- gas-phase reaction InMe2(CF3) → InMe(CF3) + Me: ωB97M-V//PBE0-D3(BJ) (remark: not checked against measurements) BDE at 298 K 272.0 kJ mol⁻¹, reaction Gibbs energy, Δ$_{r}$G, at T = 298 K and p = 1 bar 231 kJ mol⁻¹, reaction Gibbs energy, Δ$_{r}$G, at T = 500 K and p = 1 bar 200 kJ mol⁻¹, reaction Gibbs energy, Δ$_{r}$G, at T = 700 K and p = 1 bar 170 kJ mol⁻¹
- gas-phase reaction ZrF4(NH3) → ZrF4 + NH3: PBE0-D3(BJ) (remark: not checked against measurements) BDE at 298 K 89.8 kJ mol⁻¹, entropy of reaction, ΔS$_{rxn}$ (T = 298 K, P = 1 bar) 126 J/(mol K)
- gas-phase reaction BCl3(NH3) → BCl3 + NH3: CCSD(T)//PBE0-D3(BJ) BDE at 298 K 99.2 kJ mol⁻¹
- gas-phase reaction LaCl2(OiPr) → LaCl2 + OiPr: ωB97M(2)//PBE0-D3(BJ) (remark: not checked against measurements) BDE at 298 K 497.6 kJ mol⁻¹
- gas-phase reaction W(vtms)(CO)5 → W(CO)5 + SiMe3(vinyl), vtms: vinyltrimethylsilane: PBE0-D3(BJ) (remark: this method missed its lab check) BDE at 298 K 147.0 kJ mol⁻¹, entropy of reaction, ΔS$_{rxn}$ (T = 298 K, P = 1 bar) 190 J/(mol K)
- gas-phase reaction Si(NMe2)3(StBu) → Si(NMe2)3 + StBu: CCSD(T)//PBE0-D3(BJ) (remark: not checked against measurements) BDE at 298 K 377.7 kJ mol⁻¹
- gas-phase reaction Hf(OMe)4(NHMe2) → Hf(OMe)4 + HNMe2: PBE0-D3(BJ) (remark: not checked against measurements) BDE at 298 K 69.1 kJ mol⁻¹, entropy of reaction, ΔS$_{rxn}$ (T = 298 K, P = 1 bar) 156 J/(mol K)
- the gas-phase reaction COF2 → COF + F: ωB97M-V//PBE0-D3(BJ) BDE at 298 K 511.7 kJ mol⁻¹, reaction Gibbs energy, Δ$_{r}$G, at T = 298 K and p = 1 bar 467 kJ mol⁻¹, reaction Gibbs energy, Δ$_{r}$G, at T = 500 K and p = 1 bar 437 kJ mol⁻¹, reaction Gibbs energy, Δ$_{r}$G, at T = 700 K and p = 1 bar 406 kJ mol⁻¹
- gas-phase reaction W(CO)5(NH3) → W(CO)4(NH3) + CO: r2SCAN-D4//PBE0-D3(BJ) (remark: this method missed its lab check) BDE at 298 K 191.2 kJ mol⁻¹
- gas-phase reaction ZnCl2(OH2) → ZnCl2 + H2O: ωB97M-V//PBE0-D3(BJ) (remark: not checked against measurements) BDE at 298 K 54.4 kJ mol⁻¹, reaction Gibbs energy, Δ$_{r}$G, at T = 298 K and p = 1 bar 23 kJ mol⁻¹, reaction Gibbs energy, Δ$_{r}$G, at T = 500 K and p = 1 bar 2 kJ mol⁻¹, reaction Gibbs energy, Δ$_{r}$G, at T = 700 K and p = 1 bar -19 kJ mol⁻¹
- gas-phase reaction WF5I → WF5 + I: r2SCAN-D4//PBE0-D3(BJ) BDE at 298 K 205.2 kJ mol⁻¹
- the gas-phase reaction BHEt2 → BHEt + Et: CCSD(T)//PBE0-D3(BJ) (remark: not checked against measurements) BDE at 298 K 418.0 kJ mol⁻¹